compound  space group  system  functional  remark  E_f [eV/atom]
Ag1 Sb2 Te4  R-3m, no. 166  -  MACE-MPA-0 (machine-learned potential)  doubtful: it includes the strain energy of another functional's geometry  -0.13
hexagonal ScRuSi  -  -  HSE06  doubtful: it includes the strain energy of another functional's geometry  -1.10
Ba1 In1 Sb1  Pnma, no. 62  -  r²SCAN  -  -0.92
Co3 Fe2 Ir7  Cmmm, no. 65  -  PET-OMat-S (machine-learned potential)  -  -0.01
ZrP2O6F2  P-3m1  sheet, 1 layer  r²SCAN+D3(BJ)-ATM  -  -2.93
Bi2 Ga2 Hf3 Ni4 Ti1  C2, no. 5  -  GGA-PBEsol  -  -0.50
Ga3 Hf3 Ni1 Rh2  P-62m, no. 189  -  SOGGA  doubtful: it includes the strain energy of another functional's geometry  -0.81
As2 O8 Sr1 Zr1  C2/m, no. 12  -  TM  -  -2.24
Cs2 S1 Se1 Te1  Cc, no. 9  -  GGA-PBEsol  -  -0.78
As1 Ba4  Pm-3m, no. 221  -  r²SCAN+rVV10  -  -0.57
Ba1 Ga1 Ir2 Sn1  P4/nmm, no. 129  -  MACE-MPA-0 (machine-learned potential)  -  -0.44
Mo3 S1 Se6 Te1 V1  Pm, no. 6  -  r²SCAN  doubtful: it includes the strain energy of another functional's geometry  -0.71
La2AuCu  Pmn21  -  HSE06  doubtful: it includes the strain energy of another functional's geometry  -0.52
AlIn3O6  Imm2  -  r²SCAN+D3(BJ)  doubtful: it includes the strain energy of another functional's geometry  -1.99
Ag1 Cu3 Se6 Si2  P1, no. 1  -  r²SCAN  -  -0.33
Zn3Al3As2PS3  Cm  -  LDA  -  -0.71
ZrNb4TaGe4  P4/m  -  LAK  doubtful: it includes the strain energy of another functional's geometry  -0.50
O2 S1 Te1 Zr2  Cm, no. 8  -  r²SCAN+D3(BJ)  -  -2.44
Co3 Ir1 Nb2  P63/mmc, no. 194  -  GGA-PBEsol  -  -0.30
Al2 Ga1 In1 O6  C2/c, no. 15  -  rev-vdW-DF2  doubtful: it includes the strain energy of another functional's geometry  -2.48
Lu4 Na4 S7 Se1  R3m, no. 160  -  WC  doubtful: it includes the strain energy of another functional's geometry  -1.91
Nb7 Ti1  I4/mmm, no. 139  -  HSE06  doubtful: it includes the strain energy of another functional's geometry  0.03
Rh1 Ta1  P2/m, no. 10  -  r²SCAN+SOC  -  -0.48
Ba2GaSnAs  P21/m  -  MS0  doubtful: it includes the strain energy of another functional's geometry  -0.84